First-principles data

non-spin-polarized r2SCAN+rVV10//rev-vdW-DF2 predicts that the loss of one H atom from adsorbed NHNH to the Rh(111) surface, leaving NHN* and H* (remark: the same calculation in rev-vdW-DF2 missed its lab check; these minima needn't be the lowest) has a forward activation energy from the local minimum immediately preceding the transition state of 0.892 eV and a reverse E_a from the product-side minimum next to the TS of 0.992 eV. non-spin-polarized r2SCAN+rVV10//rev-vdW-DF2 in VASP gives the loss of one H atom from adsorbed CF₃CHO to the Ir(111) surface, leaving CF₃CO* and H* (remark: the same calculation in rev-vdW-DF2 missed its lab check; these minima needn't be the lowest) a forward activation energy from the local minimum immediately preceding the transition state of 0.152 eV and a reverse E_a from the product-side minimum next to the TS of 0.740 eV. non-spin-polarized r2SCAN+rVV10//rev-vdW-DF2 gives scission of surface-bound MoO₂(CH₃)Cl into surface-bound MoO₂Cl and CH₃ on Mo(110) (remark: the same calculation in rev-vdW-DF2 missed its lab check; these minima needn't be the lowest) a forward activation energy from the local minimum immediately preceding the transition state of 0.286 eV and a reverse E_a from the product-side minimum next to the TS of 0.019 eV. non-spin-polarized r2SCAN+rVV10//rev-vdW-DF2 in VASP gives the reaction SiH2CH3* → SiHCH3* + H* on C54-TiSi2(111) (remark: the same calculation in rev-vdW-DF2 missed its lab check; these minima needn't be the lowest) a forward activation energy from the local minimum immediately preceding the transition state of 0.319 eV and a reverse E_a from the product-side minimum next to the TS of -0.003 eV. non-spin-polarized r2SCAN+rVV10//rev-vdW-DF2 in VASP gives the reaction SiH3I* → SiH3* + I* on CsCl-type RuSi(110) (remark: the same calculation in rev-vdW-DF2 missed its lab check; these minima needn't be the lowest) a forward activation energy from the local minimum immediately preceding the transition state of 0.129 eV and a reverse E_a from the product-side minimum next to the TS of 0.385 eV. non-spin-polarized r2SCAN+rVV10//rev-vdW-DF2 in VASP predicts that the reaction C2H4* → 2 CH2* on Al3Ti(110) (remark: the same calculation in rev-vdW-DF2 missed its lab check; these minima needn't be the lowest) has a forward activation energy from the local minimum immediately preceding the transition state of 1.016 eV and a reverse E_a from the product-side minimum next to the TS of 1.369 eV.